Simulation summary

- breaking of the Ti-O bond by HCl(aq) in titanium silicate modeled as the cluster Ti(OH)3-OSi(OH)3, with 3 extra waters treated explicitly, 1 mol L⁻¹ preassembled etchant, metal first coordinates the incoming group: r2SCAN-D4/SMD//B3LYP-D4 (remark: this method missed its lab check; the change with temperature is unreliable; the metal has fewer neighbors than in many solids, so may react far more easily than its film; the metal may hold too few waters; ωB97M-V's barriers on metals are below measured ones; forms with a further bridge, which can be much lower, were left out) log₁₀(k_TST/s⁻¹) per bond (80 °C, [preassociated etchant] = 1 M) 6.8
- SiH3CH3(ads) → SiH2CH3(ads) + H(ads) on hexagonal MoSi2(10-11) (Si termination): RPBE//rev-vdW-DF2 (remark: not checked against measurements) surface reaction energy ΔE, each adsorbate in its own cell -0.71 eV
- ferroelectric orthorhombic hafnium oxide, C at the O position, O sublattice position coordinated by 4 Hf atoms, mean separation 2.18 Å, total spin magnetization 0 μB (charge state +4), 1 μB (charge state +3), metastable state of the +4 defect: HSE06 (remark: it has rearranged away from the named sites; from an extrapolated curve; such barriers missed their lab check, and real ones can be far lower) classical electron-capture energy barrier from the crossing of the configuration-coordinate curves, initial charge +4 1.23 eV
- the gas-phase dissociative ionization e⁻ + CrO2Et2 → CrO2Et + C2H5⁺ + 2 e⁻: B2GP-PLYP-D3(BJ)//ωB97X-D3(BJ) (remark: not checked against measurements; the double hybrid and the other functionals disagree; spin-contaminated) thermochemical reaction threshold ΔE(0 K) 11.12 eV
- zircon-type hafnium silicate, Al–vacancy defect pair (Al_Si–V_O), charge-state-specific ground-state geometry: r2SCAN (remark: not checked against measurements) relaxation volume in charge state +1 with the Fermi level at the valence band maximum 3.1 Å³, relaxation volume in charge state +1 with the Fermi level at the conduction band minimum 7.1 Å³, ∂E^f/∂ε_biax, (001) plane, tensile ε > 0, q = +1, EF = VBM -48 meV/%, strain derivative of the defect formation energy for uniaxial stress along [100] (tensile strain positive), charge state +1, EF at the VBM, minimum over defect orientations -90 meV/%, formation energy change per unit tensile strain under [100] uniaxial stress, highest value over orientations, q = +1, EF at the valence band maximum 45 meV/%
- substitutional As at the Ti site 1.1 Å below the Si/Ti-terminated Ti5Si3(0001) surface, As moves off-site on relaxation: RPBE on rescaled rev-vdW-DF2 geometries (remark: the same calculation in rev-vdW-DF2 missed its lab check on pure metals) energy change on replacing one titanium atom with arsenic drawn from gaseous AsH3 less 3/2 H2, the removed atom going to solid titanium 1.18 eV, segregation energy E_seg with respect to the same type of site at a depth of 3.8 Å (negative if this site is favoured) -0.80 eV
- amorphous oxide of In and Zn in the atomic ratio 2:1, In atom (bonded to 6 O; 3.32 Å from the defect) at interstitial H (charge -1; as H on metal; nearest metals Zn at 2.0 Å, In at 2.0 Å, Zn at 2.0 Å, Zn at 2.3 Å and Zn at 3.1 Å): LAK on r2SCAN geometries (remark: such values missed their lab check, which had only other elements; a learned potential made the glass; it may ionize in a larger cell; usually not the lowest form at this charge) ¹¹⁵In NMR quadrupolar coupling parameter C_Q -103 MHz
- CH3CHO_ads on nickel (111): optB88-vdW//rev-vdW-DF2 (remark: the same calculation in rev-vdW-DF2 missed its lab check on binding energies) adsorption Gibbs free energy ΔG_ads(T, p) at T = 200 °C and p = 10 Pa, harmonic approximation 0.44 eV, adsorption Gibbs free energy ΔG_ads(T, p) at T = 300 °C and p = 10 Pa, harmonic approximation 0.71 eV, adsorption Gibbs free energy ΔG_ads(T, p) at T = 400 °C and p = 10 Pa, harmonic approximation 0.98 eV
- 3C-silicon carbide [F-43m], B–C defect pair (B_Si–C_Si), charge-state-specific ground-state geometry: r2SCAN (remark: not checked against measurements) relaxation volume in charge state 0 -13.4 Å³, minimum dE_f/dε over defect orientations for biaxial tensile strain in the (001) plane, charge state 0 216 meV/%, largest (most positive or least negative) strain derivative of the formation energy among defect orientations, (001) biaxial tension, q = 0 275 meV/%, dE_f/dε for uniaxial stress ∥ [110] (ε > 0 in tension, q = 0, min. over orientations) 71 meV/%, rate of change of the formation energy with uniaxial-stress tensile strain along [110], q = 0, highest value over orientations 176 meV/%
- the reaction Cu(iPr-amd)* → Cu(CH3CH(CH2)NC(CH3)NCH(CH3)CH3)* + H* on Al-terminated θ-CuAl2(001) precovered with 0.5 iPr-amd per nm², 1.83 nm² cell, iPr-amd: N,N'-diisopropylacetamidinate: harmonic transition-state theory on rev-vdW-DF2 (remark: this method missed its lab check on clean surfaces' barriers; the surface itself rearranges; may be too fast, as any rise to the separated fragments isn't counted) decadic logarithm of the forward rate coefficient in s⁻¹ at 200 °C -1.9, decadic logarithm of the forward rate coefficient in s⁻¹ at 300 °C 0.5, decadic logarithm of the forward rate coefficient in s⁻¹ at 400 °C 2.2, log10(reaction probability per collision from the gas) at 300 °C, site blocking by the layer ignored 0.0
- La,Gd-codoped polar orthorhombic (Pca2_1) Hf0.5Zr0.5O2 with La on 6.25% and Gd on 6.25% of the cation sites and compensating vacancies on 3.12% of the O sites, zero external stress, one Hf14Zr14La2Gd2O62 SQS supercell, one domain, index 1 for the long axis and 3 for the polar axis, pointing along P relative to fluorite: PBEsol (remark: not checked against measurements) elastic constant C44 70 GPa, elastic constant C55 61 GPa, elastic constant C66 91 GPa
- amorphous oxide of In and Zn in the atomic ratio 1:1, O atom (of a hydroxyl; neighbours In at 2.19 Å (which has 5 O), In at 2.27 Å (6 O), In at 2.29 Å (6 O); H at 0.987 Å; 0.99 Å from the defect) at interstitial H (charge +1; as a hydroxyl; nearest metals In at 2.6 Å, In at 2.7 Å, In at 2.8 Å, Zn at 3.0 Å and In at 3.1 Å): HSE06 on r2SCAN geometries (remark: such values missed their lab check; a learned potential made the glass) ¹⁷O C_Q -5.20 MHz, quadrupole asymmetry parameter η 0.44